DFT results

At the r2SCAN+rVV10 level, the reaction O-H* + Si(nPr)(OMe)3 → O-Si(OMe)3* + C3H8 (first ligand exchange) on OH-terminated amorphous SiO2 (4.1 OH/nm²) (1.45 nm² cell) (remark: one patch of a glass that a learned potential made) shows a Bader atomic charge Q(O) of the reacting atom in the transition-state structure of -1.57 e, a Bader atomic charge Q(H) of the reacting atom in the transition-state structure of 0.46 e, a Bader atomic charge Q(Si) of the reacting atom in the transition-state structure of 3.25 e and a Bader atomic charge Q(C) of the reacting atom in the transition-state structure of -0.69 e.